{"compound": "Al(CH3)Cl2(ads) → AlCl2(ads) + CH3(ads) on mixed-terminated (Al/Ir) IrAl(110)", "method": "optB88-vdW//rev-vdW-DF2", "remark": "this method puts whole depositions too far uphill", "reaction energy (each species adsorbed separately) [eV]": -0.14}
{"compound": "a-Si3N4 surface at coverages of 4.3 nm⁻² for NH2 and 4.3 nm⁻² for NH", "system": "etch step (*N)3SiF + HF(g) + NH3(g) → (*N)2SiF2 + *NH + NH3(g) (HF breaking the Si-N back bond, with NH3 as the proton's relay), reacting Si: initial d(Si-F) = 1.60 Å, d(Si-N) = 1.73, 1.76, 1.78 Å, 1.73 Å bond broken, 1.16 nm² supercell", "method": "RPBE//r²SCAN+rVV10", "remark": "not checked against measurements; its edge-sharing tetrahedra may be unusually reactive; one patch of a glass that a learned potential made; one site of one small amorphous model; other bonds change too; the surface is metastable, as it has a lower form", "reaction energy (from the separated reactants to the separated products) [eV]": 0.17, "reaction energy (from the separated reactants to the adsorbed products, before desorption) [eV]": 0.08}
{"compound": "the reaction cyclo[C(CH2CH3)CH2CH2CH2CH2]* → cyclo[C(CH2CH3)CH2CH2CH2CH]* + H* on Co(0001)", "method": "rev-vdW-DF2", "remark": "not checked against measurements", "reaction energy (each species adsorbed separately) [eV]": -0.81}
{"compound": "a-Al2O3 with 7.2 OH/nm²", "system": "etch step *Al + *OH + HBr(g) → *Al-Br + H2O(g) (HBr turning OH into H2O), in-plane supercell area: 1.11 nm2", "method": "HSE06-D3(BJ)//r²SCAN+rVV10", "remark": "not checked against measurements; one patch of a glass that a learned potential made; other bonds change too; the surface is metastable, as it has a lower form", "reaction energy (from the separated reactants to the separated products) [eV]": -0.41, "reaction energy (from the separated reactants to the adsorbed products, before desorption) [eV]": -0.85}
{"compound": "CH3CCHC(CH3)O(a) → CH3CCHCCH3(a) + O(a) on CoSi(100)-Co/Si", "method": "optB88-vdW//rev-vdW-DF2", "remark": "not checked against measurements", "reaction energy (each species adsorbed separately) [eV]": -0.13}
{"compound": "the reaction RuO(tmm)* → RuO* + tmm* on Ru(10-15)", "system": "tmm: trimethylenemethane", "method": "RPBE//rev-vdW-DF2", "remark": "this method puts whole depositions too far uphill", "reaction energy (each species adsorbed separately) [eV]": -0.11}
{"compound": "amorphous HfO2 with 6.7 OH per nm²", "system": "reaction [C4H10N]* + HfCl4 → Cl* + [C4H10N]HfCl3 at a full inhibitor layer of butylamine (bound by BuNH2 + OH* → C4H10N* + H2O; 4.2 per nm²), less one molecule per cell,, 1.19 nm² cell", "method": "rev-vdW-DF2//r²SCAN+rVV10", "remark": "not checked against measurements; in the adsorbed product the ligand only bridges to the surface; one patch of a glass that a learned potential made", "reaction energy (from the separated reactants to the adsorbed products) [eV]": -1.19}
{"compound": "elementary step *PF → *F + *P on the Si-terminated tetragonal MoSi2(112) surface", "method": "rev-vdW-DF2", "remark": "not checked against measurements; the surface itself rearranges", "reaction energy (each species adsorbed separately) [eV]": -1.84}
{"compound": "Si(001)-(2×1):H with one C atom immediately below the reaction site, which is itself not part of the H coverage", "system": "reaction Cl* + H* → HCl(g) (recombinative desorption) at neighbouring atoms of two dimers in one row (Si-Cl and Si-H), 2.36 nm² simulation cell", "method": "HSE06-D3(BJ)//r²SCAN+rVV10", "remark": "not checked against measurements", "reaction energy (to the separated products) [eV]": 3.29, "reaction energy (to the adsorbed products, before desorption) [eV]": 3.00, "desorption energy of the gaseous product [eV]": 0.29}
{"compound": "CCHCHCHC* → CHCHCHC* + C* on Rh(111)", "method": "optB88-vdW//rev-vdW-DF2", "remark": "not checked against measurements", "reaction energy (each species adsorbed separately) [eV]": 0.71}
{"compound": "dissociation of adsorbed cyclo[CH(O)CH2CH2CHCHCH2CH2CH] into cyclo[CCH(O)CH2CH2CHCHCH2CH2]* and H* on Ir(111)", "method": "optB88-vdW//rev-vdW-DF2", "remark": "not checked against measurements", "reaction energy (each species adsorbed separately) [eV]": -0.41}
{"compound": "2×1-reconstructed Si(100) with both atoms of each dimer terminated by one H apiece", "system": "reaction Si-H* + MoO2Cl2 → Si-MoO2Cl* + HCl at a full inhibitor layer of butylphosphonic acid (bound by BuPO3H2 + H* → PC4H10O3* + H2; 5.1 per nm²), less one molecule per cell,, 1.18 nm² periodic slab model", "method": "r²SCAN+rVV10", "remark": "not checked against measurements; the separated products may be too high", "reaction energy (from the separated reactants to the separated products) [eV]": 1.09}
{"compound": "bare molybdenum(110)", "system": "reaction HfCp(OMe)3 → Hf(OMe)3* + C5H5* (HfCp(OMe)3 = (cyclopentadienyl)trimethoxohafnium), 1.12 nm² periodic slab model", "method": "rev-vdW-DF2//r²SCAN+rVV10", "remark": "not checked against measurements", "reaction energy (from the separated reactants to the adsorbed products) [eV]": -3.28}
{"compound": "Ti(NH3)Cl(a) → Ti(NH3)(a) + Cl(a) on TiN(100)-N/Ti", "method": "rev-vdW-DF2", "remark": "this method puts whole depositions too far uphill", "reaction energy (each species adsorbed separately) [eV]": 1.15}
{"compound": "a-SiO2 (4.1 OH/nm²)", "system": "reaction [CHO2]* + MoO2Cl2 → Cl* + [CHO2]MoO2Cl at a full inhibitor layer of HCOOH (bound by HCOOH + OH* → CHO2* + H2O; 4.1 per nm²), 1.45 nm² periodic slab model", "method": "rev-vdW-DF2//r²SCAN+rVV10", "remark": "not checked against measurements; one patch of a glass that a learned potential made; the slab has a lower form", "reaction energy (from the separated reactants to the adsorbed products) [eV]": -0.09, "reaction energy (from the separated reactants to the separated products) [eV]": 0.36}
{"compound": "the reaction MoH(NH2)Cp2* + H* → Mo(NH2)Cp2* + H2* on Mo/N-terminated β-Mo2N(001)", "method": "r²SCAN+rVV10//rev-vdW-DF2", "remark": "this method puts whole depositions too far uphill", "reaction energy (each species adsorbed separately) [eV]": 0.39}
{"compound": "reaction Ni(dmap)* → Ni(CH3N(CH3)CH2C(CH3)O)* + H* on Ni(111)", "system": "dmap: 1-dimethylamino-2-propoxide", "method": "r²SCAN+rVV10//rev-vdW-DF2", "remark": "this method puts whole depositions too far uphill", "reaction energy (each species adsorbed separately) [eV]": 0.34}
{"compound": "a-SiO2 with OH:Si = 1:6 (Si36O75H6 cell)", "system": "reaction Si-O + H2O → Si-OH + H-O of one molecule with one Si-O bond, search over bonds of this kind, lowest result", "method": "PBE0-D3(BJ) on r²SCAN+rVV10 geometries", "remark": "the same calculation in r2SCAN+rVV10 missed its lab check on reaction energies; the glass is a bond-switching model", "reaction energy (from the free gas and the empty glass, negative if favourable) [eV]": -0.82}
{"compound": "otherwise clean mixed-dimer InP(001)-(2×4) surface", "system": "reaction H* + H* → H2(g) (recombinative desorption) at the two atoms of one dimer (In-H and P-H), 2.77 nm² simulation cell", "method": "rev-vdW-DF2//r²SCAN+rVV10", "remark": "not checked against measurements", "reaction energy (to the separated products) [eV]": 0.20, "reaction energy (to the adsorbed products, before desorption) [eV]": 0.17, "desorption energy of the gaseous product [eV]": 0.03}
{"compound": "AlF2(a) → AlF(a) + F(a) on NiAl(110)-Al/Ni", "method": "rev-vdW-DF2", "remark": "this method puts whole depositions too far uphill", "reaction energy (each species adsorbed separately) [eV]": 0.82}
{"compound": "Al(CH3)I(a) → Al(CH3)(a) + I(a) on the Al-terminated (110) face of Al3Ta", "method": "r²SCAN+rVV10//rev-vdW-DF2", "remark": "this method puts whole depositions too far uphill", "reaction energy (each species adsorbed separately) [eV]": 0.38}
{"compound": "Ti(C2H5)I3(a) → Ti(C2H4)I3(a) + H(a) on the Al-terminated (110) face of Al3Ti", "method": "rev-vdW-DF2", "remark": "this method puts whole depositions too far uphill", "reaction energy (each species adsorbed separately) [eV]": 0.36}
{"compound": "CHNH2* dissociation to CHNH* + H* at the (110) surface of tungsten", "method": "r²SCAN+rVV10//rev-vdW-DF2", "remark": "not checked against measurements", "reaction energy (each species adsorbed separately) [eV]": -1.38}
{"compound": "clean (100) surface of ZrN", "system": "etch step SF6(g) → 2 F (each on 1 Zr) + SF4 (on 1 Zr), where the SF4 is held only through its F, with no bond from its S to the surface (SF6 breaking its S-F bond), in-plane supercell area: 1.36 nm2", "method": "RPBE//r²SCAN+rVV10", "remark": "not checked against measurements; its electronic state is in doubt", "reaction energy (from the separated reactants to the product) [eV]": -6.39}
{"compound": "RhCl3* + AlCl2* → AlCl3* + RhCl2* on RhAl(110) (Al/Rh termination)", "method": "RPBE//rev-vdW-DF2", "remark": "this method puts whole depositions too far uphill", "reaction energy (each species adsorbed separately) [eV]": -0.84}
{"compound": "As2Se3 in non-crystalline form", "system": "reaction As-Se + H2O → As-OH + H-Se of one molecule with one As-Se bond, at a typical As–Se–As linkage of 98°, breaking bond 2.43 Å, target As bonded to 3 Se, leaving Se to 2 As", "method": "r²SCAN+rVV10", "remark": "this method missed its lab check on reaction energies; a learned potential made the glass", "reaction energy (from the free gas and the empty glass, negative if favourable) [eV]": 0.71}
{"compound": "reaction TiCl4* + SiH3* → TiCl3* + SiH3Cl* on Si-terminated C49-TiSi2(021) (axes a < c < b)", "method": "rev-vdW-DF2", "remark": "this method puts whole depositions too far uphill; the surface itself rearranges", "reaction energy (each species adsorbed separately) [eV]": -0.10}
{"compound": "elementary step ScHBr2* + H* → ScBr2* + H2* on Al/Sc-terminated Al3Sc(111)", "method": "r²SCAN+rVV10//rev-vdW-DF2", "remark": "this method puts whole depositions too far uphill", "reaction energy (each species adsorbed separately) [eV]": 0.58}
{"compound": "Co(CH2CHCH2)(CO)(ads) → Co(CO)(ads) + CH2CHCH2(ads) on mixed-terminated (Al/Co) CoAl(110)", "method": "optB88-vdW//rev-vdW-DF2", "remark": "this method puts whole depositions too far uphill", "reaction energy (each species adsorbed separately) [eV]": 0.15}
{"compound": "hydroxylated hexagonal La2O3(0001), with 10.0 OH per nm²", "system": "reaction OH* + BuSH → SBu* + H2O (BuSH = butanethiol), 1.20 nm² cell", "method": "r²SCAN+rVV10", "remark": "not checked against measurements; the slab has a lower form; the surface has many forms, and lower ones may exist", "reaction energy (from the separated reactants to the adsorbed products) [eV]": -1.11, "reaction energy (from the separated reactants to the separated products) [eV]": -0.30, "desorption energy of the gaseous product [eV]": 0.81}
{"compound": "reaction SiCl2OH* → SiCl2* + OH* on Ru/Si-terminated CsCl-type RuSi(110)", "method": "rev-vdW-DF2", "remark": "not checked against measurements", "reaction energy (each species adsorbed separately) [eV]": 0.78}